Computed values

Q: What does rev-vdW-DF2 give for the band of the O-H stretch of OH bonded to Ge (one mode per cell) at the reacting site before the step Ge-O-H* + Hf(NMe2)4 → Ge-O-Hf(NMe2)3* + HNMe2 (earlier: GeCl4 binds at O-H and loses Cl as HCl, then H2O replaces the grafted group's Cl with OH, releasing HCl (three times)) on α-cristobalite SiO$_{2}$(101) slab bearing 4.9 single silanols (≡Si-OH) per square nanometer of surface (cell area 1.6 nm²) (remark: not checked against measurements)?
A: The I$_{IR}$ per cell (E ⊥ surface) is 60 km/mol.